First-principles data

Calculations on Al2Si2TeSe in No. 10 with r2SCAN+rVV10 (remark: doubtful) yield an electron effective mass of 0.75 electron masses.
With DFT-PBEsol, we obtain for BaSrSbI in No. 160 an electron effective mass of 0.37 electron masses.
Calculations on Mg4NiO5 in No. 12 with vdW-DF-cx yield an electron effective mass of 2.62 electron masses.
Calculations on ordered Sc0.2Al0.8N in No. 71 with r2SCAN+rVV10 yield an electron effective mass of 0.52 electron masses.
Calculations on Pb3O4 in No. 55 with DFT-r2SCAN yield an electron effective mass of 0.56 electron masses.
With rVV10, we obtain for Zr4S7Se in Cm (remark: doubtful) an electron effective mass of 0.64 electron masses.
Calculations on ordered Mg0.2Zn0.8Se in No. 82 with r2SCAN+D4+SOC yield an electron effective mass of 0.14 electron masses.
Calculations on Ba3CaPd2O6 in No. 5 with DFT-r2SCAN yield an electron effective mass of 0.68 electron masses.
Calculations on a two-dimensional crystal of VPO5 in No. 129 (number of layers: 2) with rVV10 yield an electron effective mass of 2.12 electron masses.
With r2SCAN+D3(BJ), we obtain for Al4GaP2As3 in No. 8 (remark: doubtful) an electron effective mass of 0.33 electron masses.
With DFT-PBEsol, we obtain for ordered MgSe0.5Te0.5 in No. 166 an electron effective mass of 0.24 electron masses.
With MS-PBEl, we obtain for In2SeS4 in No. 12 an electron effective mass of 0.34 electron masses.
Calculations on Ca2CdPAs in No. 36 with DFT-r2SCAN yield an electron effective mass of 0.20 electron masses.
With rVV10, we obtain for a two-dimensional crystal of TeAsCl in No. 186 (number of layers: 2) an electron effective mass of 0.26 electron masses.
Calculations on Pb4GeTe5 in No. 79 with DFT-r2SCAN yield an electron effective mass of 0.29 electron masses.
Calculations on KRbSn2O3 in No. 166 with DFT-HSE06 yield an electron effective mass of 0.33 electron masses.
With DFT-r2SCAN, we obtain for Zn2SnGeAs4 in No. 82 an electron effective mass of 0.03 electron masses.
Calculations on CdHg2ZnS4 in C2 with DFT-r2SCAN yield an electron effective mass of 0.09 electron masses.
Calculations on GaAl3AsPSb2 in No. 8 with DFT-r2SCAN (remark: doubtful) yield an electron effective mass of 0.16 electron masses.
Calculations on Hf3TiS5Se3 in Cm with mBEEF yield an electron effective mass of 0.76 electron masses.
Calculations on Rb2Pt4Se3S3 in No. 1 with DFT-r2SCAN yield an electron effective mass of 0.43 electron masses.
Calculations on CuBSSe in No. 9 with DFT-PBEsol yield an electron effective mass of 0.43 electron masses.
With DFT-HSE06, we obtain for MgAlGaS2Se2 in No. 1 an electron effective mass of 0.26 electron masses.
With DFT-r2SCAN, we obtain for BaAuBiSe3 in P21/m (remark: doubtful) an electron effective mass of 0.30 electron masses.